Calculated properties

Q: What does RPBE on r2SCAN geometries give for one impact of a neutral 50 eV Ar atom on pristine copper (111) surface (incident along the normal, on a line that passes 1.39 Å from Cu at the top and 1.43 Å from Cu at the top, slab at 0 K) (remark: not checked against measurements; a longer run might end differently; one trajectory, not a mean)?
A: The lasting energy change (of the relaxed slab and whatever left it, at rest, over the untouched slab and the free projectile) is 1.38 eV.

Q: What does DD-PBE0 give for O interstitial in 4:1:1 (In:Ga:Zn) amorphous In-Ga-Zn oxide (at a site where it rests at charge 0 as a peroxide ion, with O bonded to Ga at 1.94 Å, Zn at 2.11 Å, In at 2.47 Å, and O bonded to In at 2.25 Å, In at 2.29 Å, Fermi level at the conduction band minimum, against ½O2) (remark: a learned potential made the glass; not checked against measurements, and a related check on crystals missed; a single hole may be bound too weakly; one site in one model)?
A: The formation energy (charge -1) is -0.12 eV.

Task: estimate the r²SCAN result for an O atom (bonded to 2 Ga and 1 Zn; 3.80 Å from the defect) at interstitial H (charge -1; as a hydroxyl; nearest metals Zn at 2.4 Å, Zn at 2.6 Å, Zn at 2.6 Å, Zn at 2.6 Å and Zn at 2.7 Å) in amorphous GaZnO_x (Ga/Zn = 1/2) (remark: such values missed their lab check; a learned potential made the glass; metals trap two of the electrons, and in HSE06 such forms are almost never as stable as charge +1; includes a lasting rearrangement of the glass).
Answer: quadrupole coupling C_Q of ¹⁷O 4.69 MHz and field-gradient asymmetry η 0.68

Task: estimate the HSE result for Al on Ge's site next to Y on Ge's site in alpha-quartz GeO2 (space group P3121) (charge -1, spin 1/2, about C1 symmetry, nucleus: O with 1 Al at 1.81 Å and 1 Y at 2.22 Å, with the most spin).
Answer: net p spin on the atom (in its PAW sphere) 0.694 electrons

Q: What does B2GP-PLYP-D3(BJ)//ωB97X-D3(BJ) give for the gas-phase dissociative electron attachment e⁻ + GaCl2(iPr-amd) → GaCl(iPr-amd)⁻ + Cl (iPr-amd: N,N'-diisopropylacetamidinato) (remark: not checked against measurements)?
A: The thermochemical threshold energy at 0 K is 2.82 eV.

Q: What does binary-encounter-Bethe (BEB) theory on G0W0 levels//ωB97X-D3(BJ) give for gaseous OSiMe3 (name: trimethylsiloxyl radical) (remark: not checked against measurements)?
A: The total electron-impact ionization cross section at 100 eV is 13.7 Å², the total electron-impact ionization cross section at 200 eV is 10.8 Å², the total electron-impact ionization cross section at 500 eV is 6.33 Å² and the total electron-impact ionization cross section at 1000 eV is 3.83 Å².

Q: What does optB88-vdW//rev-vdW-DF2 give for H loss from Si3H8* to give SiH3SiH2SiH2* and H* on the Si-terminated (10-12) facet of NbSi2 already carrying 5.2 I adatoms per nm² (1.53 nm² cell) (remark: the same calculation in rev-vdW-DF2 missed its lab check on clean surfaces' barriers; an adsorbed state may be short-lived; the surface itself rearranges; the layer rearranges into a higher form than its reference, and a lower one may exist; no saddle, as the path falls straight to the products)?
A: The energy of the proposed path's top above the adsorbed reactant is 0.23 eV.

Q: What does r2SCAN+rVV10 give for Sc,V-codoped polar orthorhombic Hf0.5Zr0.5O2 (Pca2₁) with 9.38% Sc and 9.38% V on the cation sites (stress-free, one quasi-random Hf13Zr13Sc3V3O64 cell, single domain, axis 1 the long one and 3 along the polarization as counted from fluorite) (remark: not checked against measurements; uncertain, as one strain is very soft)?
A: The piezoelectric constant d31 is -4.7 pm/V, the piezoelectric constant d32 is -0.6 pm/V, the piezoelectric constant d15 is -30.9 pm/V and the piezoelectric constant d24 is -10.0 pm/V.

Q: What does rev-vdW-DF2 give for the band of the N-H stretch of NH bonded to three Hf (one mode per cell) at the reacting site after the step N-H* + HfCl4 → N-HfCl3* + HCl on monoclinic HfO2(001) surface after amination, with 3.8 bridging NH2 per nm² and 3.8 bridging OH per nm² (1.1 nm² cell) (remark: the product may have lower forms)?
A: The mean length of the stretching bonds is 1.026 Å.

Q: What does transition-state theory on RPBE//r2SCAN+rVV10 give for the reaction N-H* + BCl3 → N-BCl2* + HCl (first ligand exchange) on AlN(10-10) passivated with one NH2 group per top-layer Al and one H atom per top-layer N (0.93 nm² cell) (remark: r2SCAN+rVV10 missed its lab check on barriers; the products lie above the transition state)?
A: The log10 of the rate constant of crossing the barrier in s⁻¹ (from the adsorbed state, 400 °C) is 11.8.

Q: What does r2SCAN with half a core hole give for an O atom (neighbours Ga at 1.83 Å (which has 4 O), Ga at 1.84 Å (4 O), Zn at 1.95 Å (4 O), Zn at 2.33 Å (5 O)) in amorphous GaZnO_x (Ga/Zn = 1/1) (defect-free, quenched sample 6, 1 eV broadening, energy scale calibrated to ZnO's measured peak) (remark: not checked against measurements; a learned potential made the glass)?
A: The peak cross-section of the O K-edge absorption (1st of 2 peaks) is 1.19 Mb and the peak cross-section of the O K-edge absorption (2nd of 2 peaks) is 0.78 Mb.

Task: estimate the PBEsol on r2SCAN geometries result for one impact of a neutral 25 eV Xe atom on Si(100)-(2×1) surface with all dimers doubly occupied by Cl (one per dimer atom) (incident along the normal, aimed at a point 0.1 Å from the highest Si atom, on a line that passes 0.75 Å from Cl 1.9 Å above the top and 0.10 Å from Si at the top, slab at 0 K) (remark: not checked against measurements; one trajectory, not a mean).
Answer: lasting energy change (of the relaxed slab and whatever left it, at rest, over the untouched slab and the free projectile) 4.33 eV

Q: What does RPBE//rev-vdW-DF2 give for Al(C2H5)3* → Al(C2H5)2* + C2H5* over Al3Sc(111) terminated by Al and Sc, I precoverage 5.2 nm⁻² (1.16 nm² cell) (remark: the saddle has no imaginary mode on a rigid slab; it binds differently on the clean surface)?
A: The energy of the transition state less that on the clean surface, both relative to the gas is 0.88 eV.

Q: What does LAK on r2SCAN geometries give for heavily Te-doped GaAlAs2 (P-4m2) with 1.56% substitution on the As sublattice (3.4×10²⁰ cm⁻³) (ordered alloy, periodic array of neutral dopants, at the undoped r2SCAN lattice, no spin-orbit coupling) (remark: not checked against measurements)?
A: The number of free electrons per dopant is 1.

Q: What does PBEsol on r2SCAN+rVV10 geometries give for a shorted capacitor of polar (Pca21) Hf0.5Zr0.5O2 (001) between RuAl(110) electrodes (8 cation planes thick, ordered alloy, CsCl-type RuAl strained to fit the film, abrupt single-domain model, polarization counted from cubic fluorite, with 1/2 O added and 1/2 H added for each outermost cation at its top interface, polarized toward the top interface) (remark: not checked against measurements)?
A: The out-of-plane electric field in the film (negative if it opposes the polarization) is 1.4 MV/cm.

Q: What does r2SCAN+rVV10 give for the reaction Si-O + H2S → Si-SH + H-O of one molecule with one Si-O bond in SiCO glass without hydrogen (carbon content 9 at.%, represented by Si42C10O64) (at one 1.63 Å bond picked as typical, with the attacked Si bonded to 4 O, and the leaving O to 2 Si at an angle of 134° to the bond) (remark: this method missed its lab check on reaction energies; the glass is a bond-switching model)?
A: The free energy of reaction (each gas at 1 bar, 25 °C) is 2.17 eV, the free energy of reaction (each gas at 1 bar, 400 °C) is 2.79 eV and the free energy of reaction (each gas at 1 bar, 900 °C) is 3.58 eV.

Task: estimate the harmonic transition-state theory on r2SCAN+rVV10//rev-vdW-DF2 result for the reaction Pt(CH3)2(CO)2* → Pt(CH3)(CO)2* + CH3* on Si-terminated PtSi(011) (axes b < a < c) precovered with 3.8 CH3 per nm² (1.58 nm² cell) (remark: the same calculation in rev-vdW-DF2 missed its lab check on clean surfaces' barriers; may be too fast, as any rise to the separated fragments isn't counted).
Answer: log10 of the forward rate constant in s⁻¹ (200 °C) 9.3, log10 of the forward rate constant in s⁻¹ (300 °C) 9.9, log10 of the forward rate constant in s⁻¹ (400 °C) 10.2 and log10 of the reaction probability per collision from the gas (300 °C, if the layer doesn't block it) 0.0

Q: What does HSE06 (relaxed in HSE06) give for interstitial H in amorphous In-Si-Zn oxide (In:Si:Zn = 3:1:2) (remark: a learned potential made the glass; not checked against measurements; the RPA puts such levels lower in energy)?
A: The standard deviation over sites of the transition level (+1/-1, counting only the hydride at -1) is 0.29 eV.

Q: What does HSE06-D3(BJ)//r2SCAN+rVV10 give for the reaction O-GaCl2* + H2O → O-GaCl(OH)* + HCl (co-reactant's ligand exchange; following O-H* + GaCl3 → O-GaCl2* + HCl; the grafted Ga is bonded to one O and one OH of the surface) on wurtzite ZnO(0001) with a bridging hydroxyl coverage of 5.6 OH/nm² (1.08 nm² cell) (remark: r2SCAN+rVV10 missed its lab check on barriers; the barrier may be largely the molecule's release from another site; the path ends above the lowest product, and the step's own rise may be far lower; the polar slab has an unscreened field; the products lie above the transition state; the reference surface relaxed to a lower form; the saddle covers only part of the step)?
A: The overall barrier (largest rise from any state to a later one, desorption included) is 3.18 eV.

Task: estimate the PBEsol with a finer k-mesh on r2SCAN+rVV10 geometries result for (0001)-oriented wurtzite AlN between short-circuited (110)-oriented RhAl electrodes (8 cation planes thick, CsCl-type RhAl strained to fit the film, abrupt single-domain model, polarized from bottom to top, with one N moved from the film's outermost layer into the electrode at the bottom interface, one per 83 Å², neutral cell) (remark: not checked against measurements; the electrode is strained by up to 6.4%; an electrode reconstructed).
Answer: energy to move that N into the electrode 2.38 eV

Q: What does GGA-PBEsol give for layered hexagonal (held flat) GaN with Cr on 4.17% of the cation sites (stress-free, one quasi-random Ga46Cr2N48 cell) (remark: not checked against measurements)?
A: The energy relative to the wurtzite phase is 428.5 meV per formula unit.

Task: estimate the rev-vdW-DF2 result for a single V adatom on bare α-quartz SiO2(0001), closed by siloxane bridges (remark: the same calculation in r2SCAN+rVV10 missed its lab check on metal adatoms).
Answer: adsorption energy from the free atom (negative if bound) -0.413 eV

Task: estimate the r²SCAN result for Si-site-doped SiGe (F-43m) with 7.3×10²⁰ Be atoms per cm³ (3.12% of that sublattice) (ordered alloy, periodic array of neutral dopants, at the undoped r2SCAN lattice, no spin-orbit coupling) (remark: the same calculation in HSE06 missed its lab check).
Answer: optical effective mass of the holes 0.351 m_e and unscreened plasma energy 2.40 eV

Task: estimate the transition-state theory on RPBE with PBEsol's prefactor result for a lone Re ad-atom on Hf(0001) (remark: the same calculation in r2SCAN+rVV10 missed its lab check on barriers; the slab's magnetism may be an artefact).
Answer: rate per path of hopping in the easiest direction (25 °C) 1e+09 s⁻¹, rate per path of hopping in the easiest direction (100 °C) 4.8e+09 s⁻¹, rate per path of hopping in the easiest direction (250 °C) 2.9e+10 s⁻¹ and rate per path of hopping in the easiest direction (400 °C) 7.9e+10 s⁻¹

Task: estimate the r2SCAN+rVV10 result for the etch step SF6(g) → 2 F (each on 2 Sr) + SF4 (on 1 Sr), where the SF4 is held only through its F, with no bond from its S to the surface (SF6 breaking its S-F bond) on bare (001) face of tetragonal-phase SrTiO3, terminated by a SrO plane (1.21 nm² cell) (remark: not checked against measurements; a spin crossing wasn't calculated).
Answer: activation barrier (from the adsorbed state) 0.54 eV, transition-state energy (relative to the separated reactants) 0.27 eV, reverse barrier 1.00 eV and overall barrier (largest rise from any state to a later one) 0.54 eV

Q: What does ωB97M-V/C-PCM//B3LYP-D4 give for the aq. reaction forming SiF(OH)3 plus SiH2(SiH3)2 from HF plus Si(OH)3(SiH(SiH3)2) (undissociated molecules at 1 mol/L in pure water, no explicit solvent) (remark: checked against only a few measurements)?
A: The Gibbs energy of reaction at 25 °C is -156.1 kJ/mol.

Task: estimate the r²SCAN result for the polar Pca2₁ phase of HfO2 with 6.25 cat.% La and compensating vacancies on 1.56% of O sites ((111) film at +2% biaxial strain, one quasi-random Hf30La2O63 cell, uniform polarization reversal with the polar and spacer layers swapping roles) (remark: not checked against measurements).
Answer: energy of the reversed state relative to the start, with the dopants left in place 11.3 meV per formula unit and spontaneous polarization (half the charge switched along c) 37.2 μC/cm²

Task: estimate the r2SCAN+rVV10 result for tetragonal (P42/nmc) ZrO2 with Sc on 6.25% of the cation sites and H on 3.12% of the anion sites (stress-free, one quasi-random Zr30Sc2O62H2 cell) (remark: this method missed its lab check).
Answer: mean static permittivity (at fixed strain) 45.1, lowest principal static permittivity (at fixed strain) 18.8, middle principal static permittivity (at fixed strain) 57.4 and highest principal static permittivity (at fixed strain) 59.0

Task: estimate the r²SCAN result for O_C at the Si core of the 90° Shockley partial dislocation in carborundum (SiC) (space group F-43m) (Burgers vector 1/6⟨112⟩, line along ⟨110⟩, glide plane (111), core structure: glide set, with the double-period reconstruction, one defect per 12.3 Å of line) (remark: this method missed its lab check in Si).
Answer: binding energy to the dislocation (positive if they attract, Fermi level 0.52 eV above the valence band) 0.78 eV and binding energy to the dislocation (positive if they attract, Fermi level 1.72 eV above the valence band) 1.52 eV

Q: What does r²SCAN give for a Ga atom (bonded to 6 O; to 5 O without the defect; 3.49 Å from the defect) at interstitial H (charge -1; as a hydroxyl; nearest metals Ga at 2.4 Å, In at 2.7 Å, In at 2.8 Å, Ga at 3.0 Å and Ga at 3.1 Å) in amorphous In-Ga oxide (In:Ga = 1:1) (remark: such values missed their lab check; a learned potential made the glass; it may ionize in a larger cell; metals trap two of the electrons, and in HSE06 such forms are almost never as stable as charge +1)?
A: The quadrupole coupling C_Q of ⁷¹Ga is -23.4 MHz and the field-gradient asymmetry η is 0.34.

Q: What does HSE06 + one-dimensional multiphonon theory give for a Si atom occupying an Al lattice site (Si_Al) in θ-aluminum(III) oxide (space group C2/m) (on the Al site with 4 O neighbours at a mean 1.77 Å, net spin 0 μB at charge +1 and 1 μB at charge 0) (remark: one charge is never the lowest (negative U); from an extrapolated curve; other routes probably dominate; such values missed their lab check badly, and real capture can be far faster)?
A: The direct multiphonon capture cross-section at 300 K (electron capture at charge +1) is 2e-18 cm², the direct multiphonon capture cross-section at 150 K (electron capture at charge +1) is 8.9e-21 cm², the direct multiphonon capture cross-section at 450 K (electron capture at charge +1) is 5.8e-17 cm², the direct multiphonon capture coefficient at 300 K (electron capture at charge +1) is 3.8e-11 cm³/s and the activation energy of the capture cross-section near 300 K (electron capture at charge +1) is 0.23 eV.

Q: What does r2SCAN+rVV10 on rev-vdW-DF2 geometries give for an ordered monolayer of the phosphonic acid C12H24F3O3P (R-PO(OH)2 → RPO3H* + H*, R = 12,12,12-trifluorododecyl, H* on a surface anion) on clean monoclinic ZrO2(-111) (2.25 molecules per nm², 1 per cell) (remark: this kind of calculation missed its lab check; such changes were mostly too negative; protons moved, so the layer isn't quite the equation's product)?
A: The change in work function on coating (the step in the vacuum level, with no band bending) is 0.05 eV.